DFT results

gas-phase silylation Ti(N(CH3)2)3Cp + SiH4 → Ti(N(CH3)2)3(SiH3) + CpH; ωB97X-D3(BJ); Ti-Si bond length in the first product (bond formed by the reaction): 2.58 angstrom; Mayer's bond order for the new titanium-silicon bond in the first-listed product: 0.87; net atomic charge of Ti in the first product by Hirshfeld partitioning: 0.40 e; new H–C bond length in the second product: 1.11 angstrom; Mayer bond order of the new H-C bond in the second product: 0.92